First-principles data

With r2SCAN, we obtain for Hf3NbTi2N6 (C2/m) a D(E) averaged from about 0.4 eV below to about 0.4 eV above EF of 0.410 states/eV per atom.
Calculations on Ge₂PbSi (Cm) (on the lattice of SnSiGe2) with PBE yield a D(E) averaged from about 0.4 eV below to about 0.4 eV above EF of 0.160 states/eV per atom.
With PBE, we obtain for Ge₃Pt₈Si₅ (Pm) (-1% biaxial strain in the (001) plane) a D(E) averaged from about 0.4 eV below to about 0.4 eV above EF of 0.278 states/eV per atom, an E_strained − E_unstrained of 2.664 meV/atom and a mean in-plane normal stress in the tension-positive convention of -2.407 GPa.
Calculations on MoReS₈Ti₂ (P3m1) (+2.25% shear strain between [11-20] and [1-100]) with PBE+D3(BJ) (remark: doubtful) yield a D(E) averaged from about 0.4 eV below to about 0.4 eV above EF of 0.339 states/eV per atom and a spin polarization ratio near the Fermi energy of 8.63 %.
Calculations on B₂C₃Cd₆O₃ (Pmm2) with optB86b-vdW yield a D(E) averaged from about 0.4 eV below to about 0.4 eV above EF of 0.195 states/eV per atom.
Calculations on CoFe₃Ni₅Pt₃ (Pmmm) (+0.75% shear strain between [001] and [100]) with PBEsol yield a D(E) averaged from about 0.4 eV below to about 0.4 eV above EF of 0.894 states/eV per atom, a spin polarization ratio near the Fermi energy of -49.32 %, a maximum atom-resolved spin moment of 2.968 μ_B, an E_strained − E_unstrained of 0.317 meV/atom and a σ_shear of 1.117 GPa.
Calculations on Al₈CuMo₂Ni (P4/mmm) (-3.6% biaxial strain in the (100) plane) with PBEsol yield a D(E) averaged from about 0.4 eV below to about 0.4 eV above EF of 0.214 states/eV per atom, an E_strained − E_unstrained of 30.62 meV/atom and a mean in-plane normal stress in the tension-positive convention of -8.024 GPa.
With LAK, we obtain for Sn3Si5C4Ge4 (P3m1) (at 5 GPa) a D(E) averaged from about 0.4 eV below to about 0.4 eV above EF of 0.110 states/eV per atom.